Simulation summary

- Zn on Si's site near the interface of amorphous SiO2 on amorphous InGaZnO4, 1.1 Å into the amorphous SiO2 from interface 1, at a site bonded to 4 O: HSE06 (remark: one site in one model; includes a wider rearrangement of the stack; involves a charge at which the stack's own anions bond to each other; not converged with the cell's size; this method missed its lab check) transition level above valence band of amorphous SiO2 (0/-2) 1.75 eV, transition level below conduction band of amorphous SiO2 (0/-2) 5.73 eV
- N interstitial defect near the interface between SiO2 and the underlying Si3N4, located 3.1 Å inside the amorphous Si3N4 layer from interface 1, coordinated by 1 N + 2 Si at charge +1 and by 3 Si at charge -3: HSE06 (remark: one site in one model; a metastable level; this method missed its lab check) transition level above valence band of amorphous SiO2 (-2/-3) 5.52 eV, transition level below conduction band of amorphous SiO2 (-2/-3) 1.96 eV